DFT results

Within MS1, GeHfO8Ti2 (space group Cmmm) is found to have a volume of 10.8 Å³ per atom.

Within PET-OMat-S (machine-learned potential), FeNi2Al3 (space group P4/mmm) is found to have a volume of 11.9 Å³ per atom.

Within DFT-HSE06, Al2In (space group I4/mmm) (remark: doubtful: it relaxed to a cell whose proportions differ from the given one's by over 8%) is found to have an E_form of 0.14 eV/atom.

Within DFT-HSE06, Al2FeIr2MnTi2 (space group P-4m2) is found to have an E_form of -0.65 eV/atom.

Within SevenNet-l3i5 (machine-learned potential), CaO6SeSn (space group P312) is found to have a volume of 13.2 Å³ per atom.

PbBPO5 (space group P3121) was studied in HSE06+BSE, where its binding energy E_b of the lowest-energy direct exciton equals 0.794 eV, its photon energy of the first optically allowed exciton resonance equals 5.447 eV and its index of refraction at 589 nm (excitons included) equals 1.960.

Ru5NiAl6 (space group Cmmm) was studied in DFT-PBEsol, where its volume equals 12.9 Å³ per atom.

CH4N2Te (space group P4/nmm) was studied in r2SCAN+D3(BJ), where its isotropic shear modulus μ (Hill approximation) equals 9.06 GPa, its VRH-averaged elastic modulus E equals 23.55 GPa, its second-order elastic constant C11 equals 25.59 GPa, its second-order elastic constant C12 equals 9.65 GPa and its second-order elastic constant C13 equals 16.71 GPa.

Li2Nb2S5Se (space group Cm) was studied in SevenNet-0 (machine-learned potential), where its min. optical phonon freq. at Γ (imag. as negative) equals 64.34 1/cm.

AlBP2 (space group R3m) was studied in PET-MAD-S 1.6 (machine-learned potential), where its isotropic shear modulus μ (Hill approximation) equals 74.02 GPa, its VRH-averaged elastic modulus E equals 180.3 GPa, its second-order elastic constant C11 equals 199.9 GPa, its second-order elastic constant C12 equals 43.44 GPa, its second-order elastic constant C13 equals 51.33 GPa and its second-order elastic constant C33 equals 278.2 GPa.

Within PBEsol+DMFT, FeS4V2 (space group C2/m) is found to have a largest lasting magnetic moment of any d shell in the paramagnetic regime of 0.749 μ_B, a maximum instantaneous local moment of a d shell of 1.847 μ_B and a m*/m_band of 1.722.

Within DFT-PBEsol, CP2Si (space group P1) is found to have a volume of 15.3 Å³ per atom.

CoIrMnSn (space group F-43m) (uniaxial strain ∥ [110]: +2%) was studied in DFT (LDA), where its calculated bandgap equals 0.00 eV.

PbMoF6 (space group P312) was studied in PET-OMat-S (machine-learned potential), where its min. optical phonon freq. at Γ (imag. as negative) equals 46.07 1/cm.

Within optB88-vdW, ZrSSe (space group R3m) is found to have an E_form of -1.45 eV/atom.

CuFeBi (space group P4/nmm) was studied in DFT-PBEsol, where its bulk modulus B_0 equals 90 GPa.